Calculated properties

O vacancy near the amorphous Al$_{2}$O$_{3}$/amorphous In$_{3}$GaZn$_{2}$O$_{8}$ interface, 4.2 Å deep in a-Al$_{2}$O$_{3}$ from interface 2, bonded to 3 Al, for E$_{F}$ at the valence band edge of a-In$_{3}$GaZn$_{2}$O$_{8}$ and O$_{2}$ molecules as the reservoir by HSE06 (remark: one site in one model; not checked against measurements) => formation energy (charge +1) 2.90 eV, formation energy (charge 0) 6.16 eV